| crystal | case | method | remark | quadrupole coupling eQVzz/h of ⁸⁷Sr [MHz] | net spin on the atom (in its Voronoi cell) [electrons] |
|---|---|---|---|---|---|
| ferroelectric orthorhombic hafnium oxide | Y_Hf-Sr_Hf, charge 0, spin 1/2, about C1 symmetry, nucleus: Sr with 8 O at 2.33 to 2.86 Å, part of the defect, 2.47 Å from the atom with the most spin | r2SCAN on HSE06 geometries | a lower, rearranged state exists; the electron may be partly the host's own | -87.9 | 0.000 |